Calculated properties

orthorhombic intermetallic FeCo$_4$Pt$_6$Cu (Pmm2) by DFT-r2SCAN → density of states within about 0.4 eV of the Fermi level 0.708 states/eV per atom, spin polarisation near the Fermi level -55.27 %, largest spin moment on one atom 3.338 μB
CaAg11Zn (P-1) by AM05 → density of states within about 0.4 eV of the Fermi level 0.306 states/eV per atom
monoclinic PtSTe (Cm) by rVV10 → density of states within about 0.4 eV of the Fermi level 0.301 states/eV per atom, shear modulus (Hill average) 25.86 GPa, Young's modulus (Hill average) 64.77 GPa, Poisson's ratio (Hill average) 0.252, longitudinal speed of sound in a polycrystal 3.103 km/s, transverse speed of sound in a polycrystal 1.786 km/s
tetragonal titanium tungsten silicide (TiW$_4$Si$_{10}$) (I4/mmm) by optPBE-vdW → density of states within about 0.4 eV of the Fermi level 0.205 states/eV per atom
rhombohedral intermetallic MnCo$_4$Ga$_3$ (R$\bar{3}$m) by DFT-r2SCAN → density of states within about 0.4 eV of the Fermi level 0.628 states/eV per atom, spin polarisation near the Fermi level 2.51 %, largest spin moment on one atom 3.364 μB
orthorhombic strontium calcium gallium silicide (SrCaGaSi) (Amm2), Ca-site Sc, on 1 of 7 sublattice sites by DFT-PBEsol (remark: doubtful: it relaxed to a cell whose proportions differ from the given one's by over 8%) → density of states within about 0.4 eV of the Fermi level 0.448 states/eV per atom
HfNbSn2S8 (P3m1) by r²SCAN-L → density of states within about 0.4 eV of the Fermi level 0.199 states/eV per atom
cubic barium lutetium iridium oxide (Ba$_2$LuIrO$_6$) (Fm$\bar{3}$m), Ir-site Pb, on 1 of 4 sublattice sites by DFT-r2SCAN → density of states within about 0.4 eV of the Fermi level 0.211 states/eV per atom, spin polarisation near the Fermi level -95.27 %, net spin moment of the cell 7 μB, largest spin moment on one atom 1.088 μB
tetragonal intermetallic Sc$_2$AuAg$_3$ (P4mm), Au-site In, on 1 of 4 sublattice sites by DFT-HSE06 → density of states within about 0.4 eV of the Fermi level 0.239 states/eV per atom
monoclinic intermetallic YCuAl$_2$ (C2/m), Y-site Ta (20-fold site), on 1 of 9 sublattice sites by DFT-HSE06 → density of states within about 0.4 eV of the Fermi level 0.386 states/eV per atom
monoclinic intermetallic Pd$_2$Au$_3$Cu (C2/m) by DFT-r2SCAN → density of states within about 0.4 eV of the Fermi level 0.409 states/eV per atom
rhombohedral intermetallic Pt$_5$Cu$_3$ (R$\bar{3}$m), neutral missing Pt atom (site 2 of 3), simulation box of 32 atoms by HISS → density of states within about 0.4 eV of the Fermi level 0.403 states/eV per atom
monoclinic Sn$_2$Si$_6$C$_2$Ge$_5$P (Cm), far configuration by DFT-PBEsol → density of states within about 0.4 eV of the Fermi level 0.165 states/eV per atom, interaction energy of the pair (negative for attraction) 0.248 eV
hexagonal intermetallic Y$_3$Rh$_2$AgIn$_3$ (P$\bar{6}$2m), In-site Pb, doped with 11.1% lead by r²SCAN+rVV10 → density of states within about 0.4 eV of the Fermi level 0.564 states/eV per atom
tetragonal hafnium palladium germanide (Hf$_2$PdGe$_2$) (P4/mbm), Ge-site As, on 1 of 12 sublattice sites by DFT-r2SCAN → density of states within about 0.4 eV of the Fermi level 0.371 states/eV per atom
tetragonal intermetallic Pd$_8$CrCu$_{23}$ (P4/mmm) by DFT-r2SCAN → density of states within about 0.4 eV of the Fermi level 0.366 states/eV per atom, largest spin moment on one atom 3.487 μB